Calculated properties

Compound; System; Theory; Remark; Lower limit of the transition-state imaginary vibrational frequency [cm⁻¹]
low-cristobalite SiO2(101) carrying 4.9 single (Q³) SiOH groups per 100 Å²; "reaction Sn-O-H* + TiCl4 → Sn-O-TiCl3* + HCl (next cycle's ligand exchange; following O-H* + SnCl4 → O-SnCl3* + HCl and then O-SnCl3* + H2O → O-SnCl2(OH)* + HCl and then O-SnCl2(OH)* + H2O → O-SnCl(OH)2* + HCl and then O-SnCl(OH)2* + H2O → O-Sn(OH)3* + HCl; the grafted Sn is bonded to one O and one OH of the surface), A_cell = 1.63 nm²"; r²SCAN+rVV10; "the starting surface has a lower form; so low a frequency is only rough"; 62
amorphous Si3N4 functionalized with NH2 (4.3/nm²) and NH (4.3/nm²); "etch step (*N)2SiF2 + HCl(g) → (*N)SiClF2 + *NH (HCl breaking the Si-N back bond; once the site has reacted with 1 HF), at the Si atom initially bonded to two F (1.59, 1.60 Å) and two N (1.71, 1.73 Å), 1.71 Å bond cleaved, 1.16 nm² surface cell"; r²SCAN+rVV10; "one patch of a glass that a learned potential made; one site of one small amorphous model; the saddle covers only a later part of the step; the saddle may be that of another motion; the surface is metastable, as it has a lower form; so low a frequency is only rough"; 60